First-principles data

tetragonal LiTi2Al5 (P4/mmm); r2SCAN meta-GGA; energy above competing phases 29 meV/atom
cubic CsRbMg2H6 (Fm-3m); r2SCAN meta-GGA; energy above competing phases 37 meV/atom
orthorhombic Ru2VGa (Cmcm); r2SCAN meta-GGA; energy above competing phases 28 meV/atom; states at Fermi level 0.13 per eV per atom
Li2PbSn2 (Cmmm); r2SCAN meta-GGA; energy above competing phases 52 meV/atom; states at Fermi level 0.34 per eV per atom